Calculated properties

Task: estimate the r²SCAN+rVV10 result for the band of the umbrella of CH3 bonded to Si (2 modes per cell) at the reacting site after the step SiMe3* → SiMe2* + Me* (earlier: SiMe3(NMe2) dissociates at its bond to NMe2) on bare ruthenium (0001) substrate (slab model with a cell area of 1.0 nm²) (remark: such values missed their lab check in r2SCAN+rVV10; the product may have lower forms).
Answer: intensity-weighted band centre (harmonic) 1244 1/cm and harmonic wavenumber after deuteration (H → D) 964 1/cm

Task: estimate the r2SCAN meta-GGA result for the carbon–oxygen complex (C<sub>P</sub>–O<sub>P</sub>) in zincblende InP in F-43m, No. 216 (charge 0, Cs symmetry, local vibrational mode: the 2nd highest of 6) (remark: the structure may be metastable in r2SCAN).
Answer: mode frequency (harmonic) 529 1/cm, vibrational wavenumber in the harmonic approximation using a cell with 64 sites and a single k point 527 1/cm and harmonic wavenumber ν̃ with the defect's carbon-12 atom replaced by carbon-13 509 1/cm

Q: What does r²SCAN+rVV10 give for the band of the symmetric Hf-F stretch of F bonded to two Hf (mixed with the Hf-F stretch of F bonded to Hf and Mo; one mode per cell) at the reacting site after the step MoF6 → MoF5* + F* on adsorbate-free monoclinic HfO<sub>2</sub>(-111) (slab model with a cell area of 1.3 nm²) (remark: such values missed their lab check in r2SCAN+rVV10; other bonds also changed, which the equation doesn't show; the product may have lower forms; less sure, as it couples to atoms that were held)?
A: The harmonic normal-mode frequency is 438 1/cm.

Task: estimate the r²SCAN+rVV10 result for the band of the rock of CH3 bonded to Si (the highest in wavenumber of 3 such; 3 modes per cell) at the reacting site before the step O-SiMe3* + MgCp2 → O-Mg(C5H5)* + Si(C5H5)Me3 (earlier: SiMe3(NMe2) binds at O-H and loses NMe2 as HNMe2) on α-cristobalite SiO<sub>2</sub>(101) with a single-silanol density of 4.9 nm⁻² (slab model with a cell area of 1.6 nm²) (remark: such values missed their lab check in r2SCAN+rVV10).
Answer: intensity-weighted band centre (harmonic) 857 1/cm and harmonic wavenumber after deuteration (H → D) 751 1/cm

Q: What does DFT (PBEsol) give for the band of the skeletal bend at CH bonded to two C and Ru (mixed with the bend of CH bonded to two C and Ru; skeletal bend at Ru bonded to five C and four Mo; the higher in wavenumber of 2 such; 2 modes per cell) at the reacting site after the step RuCp2 → Ru(C5H5)* + C5H5* on bare Mo(110) (1.1 nm² cell) (remark: such values missed their lab check in r2SCAN+rVV10; the product may have lower forms)?
A: The intensity-weighted band centre (harmonic) is 803 1/cm.

Q: What does PBEsol at r²SCAN's lattice give for interstitial N next to interstitial N in wurtzite AlN in P63mc (charge +2, Cs symmetry, local vibrational mode: the highest of 4, shared by the defect's N and N)?
A: The mode frequency (harmonic) is 1429 1/cm.

Q: What does DFT (PBEsol) give for the band of the symmetric C-H stretch of CH3 bonded to Ga (one mode per cell) at the reacting site after the step O-GaMe2* + H2O → O-GaMe(OH)* + CH4 (earlier: GaMe3 binds at O-H and loses Me as CH4) on amorphous InGaZnO<sub>4</sub> slab bearing 6.9 OH per square nanometer of surface (slab model with a cell area of 1.2 nm²) (remark: such values missed their lab check in r2SCAN+rVV10; one small patch, and a learned potential made the glass; the product may have lower forms)?
A: The harmonic normal-mode frequency is 2971 1/cm.

Task: estimate the r²SCAN+rVV10 result for a gain peak (mostly the antisymmetric C-H stretch of CH3 bonded to Si) in the infrared difference spectrum (after less before, reacting groups only, field normal to the surface, 20 cm-1 line width) of the step O-H* + SiMe3(NMe2) → O-SiMe3* + HNMe2 on GaAs(110), with one OH on each top Ga and one H on each top As (1.4 nm² cell) (remark: the product may have lower forms).
Answer: harmonic normal-mode frequency 3091 1/cm

Q: What does DFT (PBEsol) give for the band of the O-H stretch of OH bonded to Ge (one mode per cell) at the reacting site after the step O-H* + HfCl4 → O-HfCl3* + HCl on (2×1)-reconstructed Ge(100) surface with each dimer capped by one OH and one H and all OH on the same side of the row (slab model with a cell area of 1.3 nm²) (remark: the product may have lower forms)?
A: The harmonic normal-mode frequency is 3668 1/cm.

Q: What does PBEsol at r²SCAN's lattice give for the nitrogen–hydrogen complex (N<sub>P</sub>–H<sub>i</sub>) in 3C-GaP (charge +1, C3v symmetry, local vibrational mode: the 2nd highest of 4, a bend or wag of H across its bond to N, 2-fold degenerate)?
A: The vibrational wavenumber in the harmonic approximation using a cell with 64 sites and a single k point is 842 1/cm.

Task: estimate the PBEsol at r²SCAN's lattice result for B on Ga's site next to interstitial F in wurtzite GaN in P63mc (charge -1, C3v symmetry, local vibrational mode: the 2nd highest of 7).
Answer: mode frequency (harmonic) 804 1/cm

Task: estimate the DFT (PBEsol) result for the band of the bend of NH bonded to two Si (mixed with the antisymmetric Si-N stretch of NH bonded to two Si; the higher in wavenumber of 2 such; one mode per cell) at the reacting site before the step N-H* + Hf(NMe2)4 → N-Hf(NMe2)3* + HNMe2 on amorphous Si<sub>3</sub>N<sub>4</sub> with surface NH<sub>2</sub> (4.3 nm⁻²) and NH (4.3 nm⁻²) (slab model with a cell area of 1.2 nm²) (remark: such values missed their lab check in r2SCAN+rVV10; one small patch, and a learned potential made the glass).
Answer: harmonic normal-mode frequency 1069 1/cm